Co (P63/mmc), densely packed steps that alternate between A and B on the (0001) facet, (01-16) vicinal, Lt = 6.4 Å, two inequivalent monolayer steps in alternation, unreconstructed, Co with coordination number 11 inside 2.92 Å by GGA-PBEsol → outward relaxation perpendicular to the vicinal surface relative to the bulk-terminated position 0.04 Å, mean bond strain with respect to the bulk crystal -0.3 %, centre of the occupied d band (εd − EF) -2.16 eV, magnetic moment on the atom 1.58 Bohr magnetons
Ni3Si (Pm-3m), (111) surface, L1₂ structure, 16.0-Å-thick slab relaxed in the 1×1 cell, cleavage between layers separated by 2.00 Å, mixed Ni/Si outer layers on both sides, the Ni atom lying 0.02 Å below the outermost atom by r²SCAN (remark: r2SCAN probably overstates the clean faces' magnetism) → outward relaxation relative to the bulk-terminated position -0.02 Å, in-plane displacement from the bulk position 0.01 Å, Bader charge -0.13 e, d_min(Ni-Si) 2.407 Å, magnetic moment on the atom 0.26 Bohr magnetons